First-principles data

DFT-LDA gives Cd4Te3S (space group P-43m, No. 215) a ΔE_mix vs. F-43m CdTe and F-43m CdS of 26.53 meV per atom.